Simulation summary

Formula & Case & Theory & Remark & Result \\
\hline
the reaction MoOI2* → MoOI* + I* on Mo(111) & - & harmonic transition-state theory on r²SCAN+rVV10//rev-vdW-DF2 & the same calculation in rev-vdW-DF2 missed its lab check on barriers & log10 of the reverse rate coefficient in s⁻¹ per surface site at 300 °C, for unit coverages of the reacting species 8.7 \\
reaction Ti(cyclo[CCHCHCHCH])* → Ti* + cyclo[CCHCHCHCH]* on Si-terminated C54-TiSi2(111) precovered with 2.2 Ti(Cp) per nm² & 1.82 nm² surface supercell & harmonic transition-state theory on optB88-vdW//rev-vdW-DF2 & the same calculation in rev-vdW-DF2 missed its lab check on clean surfaces' barriers; the program warned about an electronic state; only an estimate, as no saddle converged & log10 of the reverse rate coefficient in s⁻¹ per surface site at 300 °C, for unit coverages of the reacting species 9.6 \\
reaction Ru(acac)3* + O* → Ru(acac)2* + CH3C(O)2CHC(CH3)O* on Ru(0001) & acac: acetylacetonate & harmonic transition-state theory on RPBE//rev-vdW-DF2 & the saddle is only one stage's, and another may be higher; DFT didn't follow the whole path & log10 of the reverse rate coefficient in s⁻¹ per surface site at 300 °C, for unit coverages of the reacting species 4.4 \\
surface decomposition of Al(CH$_{3}$)$_{2}$Br* to Al(CH$_{3}$)$_{2}$* + Br* on the Al termination of Al$_{3}$Ti(110) & - & harmonic transition-state theory on rev-vdW-DF2 & this method missed its lab check on barriers; only an estimate, as no saddle converged & log10 of the reverse rate coefficient in s⁻¹ per surface site at 300 °C, for unit coverages of the reacting species 12.3; common logarithm of the reaction probability per molecule striking the surface from the gas at 300 °C 0.0 \\
the reaction MoOCl4* + Si* → MoOCl3* + SiCl* on Si-terminated Mo5Si3(110) & - & harmonic transition-state theory on rev-vdW-DF2 & this method missed its lab check on barriers; a bond is so stretched that an adsorbate may be little more than its pieces & log10 of the reverse rate coefficient in s⁻¹ per surface site at 300 °C, for unit coverages of the reacting species -5.4 \\
reaction Si(CH3)3(N(CH3)2)* → Si(CH3)2(N(CH3)2)* + CH3* on W(110) & - & harmonic transition-state theory on RPBE//rev-vdW-DF2 & - & log10 of the reverse rate coefficient in s⁻¹ per surface site at 300 °C, for unit coverages of the reacting species -6.3; common logarithm of the reaction probability per molecule striking the surface from the gas at 300 °C -19.0 \\
F loss from MoF$_{6}$* to form MoF$_{5}$* and F* on the Si-terminated (112) facet of tetragonal-phase MoSi$_{2}$ already carrying 16.9 Si adatoms per nm² & 1.24 nm² surface supercell & harmonic transition-state theory on RPBE//rev-vdW-DF2 & the surface itself rearranges; the layer rearranges into a lower form than its reference; an adsorbed state may be short-lived; a ligand has nearly left the adsorbed molecule; the layer has a lower arrangement that the search missed; counts from the reactant's rearranged layer; only an estimate, as no saddle converged; further bonds break past the saddle & log10 of the reverse rate coefficient in s⁻¹ per surface site at 300 °C, for unit coverages of the reacting species 10.8 \\
reaction Mo((CH3)3CN)2(N(CH3)2)2(NH)* → Mo((CH3)3CN)2(N(CH3)2)(NH)* + N(CH3)2* on Mo/N-terminated β-Mo2N(001) & - & harmonic transition-state theory on optB88-vdW//rev-vdW-DF2 & the same calculation in rev-vdW-DF2 missed its lab check on barriers; the program warned about an electronic state & log10 of the reverse rate coefficient in s⁻¹ per surface site at 300 °C, for unit coverages of the reacting species -5.5 \\